With r2SCAN meta-GGA, we obtain for C₄Hf₁₁N₁₆Sc₉ (space group C2/m) a formation energy from the elements of -1.9 eV per atom.
Calculations on Ba₃Ir₆KO₁₉ (space group R3) with r2SCAN meta-GGA yield a modulus of rigidity of 47 GPa and a Young's modulus E of 124 GPa.
Calculations on ordered Na₀.₅Li₀.₅SnN (space group Pmc2₁) with HSE06 hybrid DFT yield a calculated direct band gap of 2.25 eV.
Calculations on BaK₂O₂ (space group R-3m) with r2SCAN+D4 yield a compression modulus of 13 GPa.
Calculations on Ba₁₈BiMo₆O₅₄Y₁₁ (space group C2/m) with r2SCAN meta-GGA yield a volume per atom of 15 Å³ per atom.
With HSE06 hybrid DFT, we obtain for O₃TaTl (space group Pm-3m) a calculated electronic band gap of 1.4 eV.
Calculations on Tl2CuVSe4 (space group C2/c) with r2SCAN+rVV10 yield a density of 6.75 g/cc and an atomization energy per atom of 3.67 eV per atom.
Calculations on Ge₂O₅Zn (space group P2₁/c) with r2SCAN meta-GGA yield a volume per atom of 12 Å³ per atom.
With HSE06 hybrid DFT, we obtain for BaCa₂H₆ (space group P-62m) a calculated electronic band gap of 3.9 eV.
With HSE06 hybrid DFT, we obtain for Ag₂₄F₄₈LiSr₇ (space group Cmm2) a volume per atom of 17 Å³ per atom.
With HSE06 hybrid DFT, we obtain for Na₄OPtS₂ (space group Pbam) a calculated direct band gap of 2.69 eV.
Calculations on BiLaO₆Ti (space group P312) with r2SCAN+rVV10 yield a density of 6.40 g/cc, a decomposition energy (negative if stable) of 78 meV per atom and an atomization energy per atom of 5.78 eV per atom.
Calculations on ordered TiGe₀.₁₂₅Si₀.₈₇₅ (space group Pm) with r2SCAN meta-GGA yield a density of 4.55 g/cc, a decomposition energy (negative if stable) of 8 meV per atom, an atomization energy per atom of 5.40 eV per atom and a total DOS at the Fermi energy of 0.24 per eV per atom.
With r2SCAN meta-GGA, we obtain for Fe₄GaZn (space group C2/m) a compression modulus of 161 GPa.
Calculations on the (110) Ir₃P₂Pt surface (space group I4₁md) with DFT (PBEsol) yield a surface energy σ of 1.9 J/m².
Calculations on CaO₄SiZn (space group Pnma) with r2SCAN meta-GGA yield a modulus of rigidity of 48 GPa and a Young's modulus E of 127 GPa.
With r2SCAN+U, we obtain for the (001) surface of Sr8ScV3O16 (space group P-1) (on: anion) a H adsorption energy at an anion site of -0.89 eV.
Calculations on the (10-14) AsInSeZn surface (space group R3m) with r2SCAN+rVV10 yield a surface energy σ of 0.8 J/m².
Calculations on Ac₆MoO₁₂ (space group R-3) with r2SCAN meta-GGA yield a compression modulus of 117 GPa.
With r2SCAN meta-GGA, we obtain for monoclinic Dy₂O₃ a compression modulus of 161 GPa. When Dy2O3 (Mn2O3 type, Ia-3) is measured, the bulk modulus is 149.51 GPa (polycrystal, 298 K, isothermal, resonance).
With r2SCAN+rVV10, we obtain for Al₈Ba₂La₅NaZn₁₆ (space group Pmmm) a density of 5.42 g/cc, a decomposition energy (negative if stable) of 52 meV per atom, an atomization energy per atom of 2.97 eV per atom and a total DOS at the Fermi energy of 0.42 per eV per atom.
With r2SCAN meta-GGA, we obtain for the (0001) C₄Tl₆Zr₅ surface (space group P-3m1) a surface energy σ of 0.2 J/m².
With r2SCAN meta-GGA, we obtain for Au₃CTi₂ (space group P-3m1) a density of 12.68 g/cc, an atomization energy per atom of 5.10 eV per atom and a total DOS at the Fermi energy of 0.464 per eV per atom.
With r2SCAN meta-GGA, we obtain for Bi₈Ni₄Pb₄Tl (space group P2₁) a volume per atom of 30 Å³ per atom.
With r2SCAN meta-GGA, we obtain for ScZrN2 (space group P4/nmm) a volume per atom of 12 Å³ per atom.
With r2SCAN+rVV10, we obtain for Cs₂Ir₃Sb₃ (space group P6₃/mcm) a density of 7.31 g/cc, a decomposition energy (negative if stable) of 289 meV per atom and an atomization energy per atom of 4.20 eV per atom.
Calculations on the (103) RhSn₄ surface (space group I4₁/acd) with r2SCAN meta-GGA yield a WF of 4.3 eV.
With r2SCAN meta-GGA, we obtain for Ru₂Si₂Zr (space group I4/mmm) a net magnetization of 0.0 μ_B/atom.
With r2SCAN meta-GGA, we obtain for InPt (space group C2/m) a modulus of rigidity of 46 GPa and a Young's modulus E of 123 GPa.
With r2SCAN meta-GGA, we obtain for Li₃O₄Ta (space group I-43m) a density of 5.95 g/cc, a decomposition energy (negative if stable) of -25 meV per atom and an atomization energy per atom of 5.72 eV per atom.
With r2SCAN meta-GGA, we obtain for CsNi2B2 (space group Pmm2) a net magnetization of 0.0 μ_B/atom.
Calculations on the (100) anticotunnite Na₂S surface with r2SCAN meta-GGA yield an ionisation energy of 3.4 eV.